We ran r2SCAN+U on Y$_2$Cr$_2$O$_7$ (I4$_1$/a) and found that its formation enthalpy is -3.0 eV/atom.
We ran DFT (r2SCAN) on Ni7B (Cmcm) and found that its formation enthalpy is -0.1 eV/atom.
When InTa$_3$N$_6$ (Ibca) is calculated with DFT (r2SCAN), the formation enthalpy is -0.9 eV/atom.
When Y$_2$CuHfO$_6$ (P2$_1$/c) is calculated with DFT (r2SCAN), the formation enthalpy is -3.2 eV/atom.
We ran r2SCAN+rVV10 on LaBiO$_2$ (R-3m) and found that its formation enthalpy is -2.6 eV/atom.
We ran DFT (r2SCAN) on MgSi$_3$ (P2$_1$/m) and found that its formation enthalpy is 0.0 eV/atom.
When Y$_5$Sb$_3$O$_{14}$ (P1) (spin-restricted) is calculated with DFT (r2SCAN), the formation enthalpy is -2.9 eV/atom.
We ran DFT (r2SCAN) on BaGe$_2$NbN$_5$ (P2$_1$2$_1$2$_1$) and found that its formation enthalpy is -0.7 eV/atom.